First-principles data

Fe4Pd15Sn [P4/mmm] / r2SCAN / Fe–Pd nearest-neighbor distance 2.71 Å / shortest Pd–Pd distance 2.72 Å / Pd–Sn nearest-neighbor distance 2.76 Å
Al₄CoEu₂Ge₂ [I4/mmm] / r2SCAN / avg. Bader vol. (Eu) 21.0 Å^3 / avg. Bader vol. (Co) 31.1 Å^3 / avg. Bader vol. (Al) 9.6 Å^3 / avg. Bader vol. (Ge) 31.9 Å^3
Zn₂MnSrBaAs₂O₂ [I4mm] / r2SCAN / bulk/shear modulus ratio 1.63 / longitudinal speed of sound 4.65 km/s / shear wave velocity 2.70 km/s / average sound velocity 3.00 km/s / Θ_D 337 K / κ_ph,min 0.80 W m⁻¹ K⁻¹
marokite (Mn₂CaO₄) / r2SCAN+U / shear modulus 79.1 GPa / E 196 GPa / Poisson ratio 0.24 / volumetric mass density 4.64 g cm⁻³ / bulk modulus 123 GPa / A_U 0.25; vs experiment: density 4.63 g/cm³ (marokite, single crystal, X-ray density)
MnAgLiCl₆ [P-31c] / HSE06 / calculated band gap 0.94 eV
Zn2GaCr3Te8 [R-3m] / r2SCAN+rVV10 / compression modulus 59 GPa
C32H22O2 [P-1] / r2SCAN+rVV10 / avg. Bader vol. (C) 10.3 Å^3 / avg. Bader vol. (H) 6.3 Å^3 / avg. Bader vol. (O) 18.3 Å^3
Ga₂Pt₂YSr [P-3m1] / r2SCAN / mean Bader charge on strontium atoms 1.42 e / mean Bader charge on yttrium atoms 1.78 e / mean Bader charge on platinum atoms -1.64 e / mean Bader charge on gallium atoms 0.04 e
WCuSr₂O₆ [I4/mmm] / r2SCAN / D(E_F) with spin-orbit interaction 0.017 per eV per atom
AgVO3 [Cmcm] / r2SCAN / calculated minimum direct band gap 1.16 eV
Rh₄ScCa [F-43m] / r2SCAN / plasma frequency ω_p 4.64 eV / root mean square (RMS) electron velocity on the Fermi surface 4.74 ×10⁵ m/s / ρ_0λ product 11.4 ×10⁻¹⁶ Ω m²
C₁₇H₁₇ClN₂O₃ [P-1] / r2SCAN+rVV10 shifted to the HSE06 gap / refractive index n (λ → ∞) 1.76 / high-frequency dielectric constant 3.09 / index of refraction at 589 nm 1.80 / optical anisotropy Δn in the long-wavelength limit 0.251 / refractive-index anisotropy at 589 nm 0.292 / Abbe number (ν_d) 21
Ir₃Ca₃Si₈ [F-43m] / r2SCAN / E_form -0.61 eV per atom
EuN₂H₆Br₂ [C2/m] / r2SCAN+rVV10 / E above hull 0.0 meV/atom / cohesive energy of the solid 3.56 eV per atom / volumetric mass density 3.16 g cm⁻³
NaSr3FeO6 [R-3c] / r2SCAN+U / O quadrupolar coupling constant C_Q (absolute value) 6.83 MHz / frequency of the uppermost O NQR line 2.05 MHz
In₃Pd₁₂Sb [P4/mmm] / r2SCAN / mean Bader charge on palladium atoms -0.27 e / mean Bader charge on indium atoms 0.85 e / mean Bader charge on antimony atoms 0.70 e